Computed values

r²SCAN gives a dilute As solute in rock-salt TiC in Fm-3m a heat of solution of As on C's site of 1.43 eV, a heat of solution of As on C's site at saturation of 2.55 eV and a change of volume by one atom of As on C's site of 13.1 Å³. r²SCAN predicts that As in dilute solid solution in monoclinic V$_3$Ta$_2$C$_4$ in #12 has a heat of solution of As on C's site of 2.24 eV, a heat of solution of As on C's site at saturation of 3.03 eV and a change of volume by one atom of As on C's site of 12.3 Å³. r²SCAN predicts that As in dilute solid solution in orthorhombic AlZr$_4$C$_2$ in #63 has a heat of solution of As on C's site of -1.76 eV, a heat of solution of As on C's site at saturation of 1.19 eV and a change of volume by one atom of As on C's site of 15.7 Å³. r²SCAN gives As in dilute solid solution in Al$_2$Ti$_5$C$_3$ MAX phase a heat of solution of As on C's site of 0.67 eV, a heat of solution of As on C's site at saturation of 2.78 eV and a change of volume by one atom of As on C's site of 13.3 Å³. r²SCAN gives As in dilute solid solution in monoclinic Ta$_5$ZrC$_6$ in #12 a heat of solution of As on C's site of 2.90 eV, a heat of solution of As on C's site at saturation of 3.71 eV and a change of volume by one atom of As on C's site of 13.7 Å³.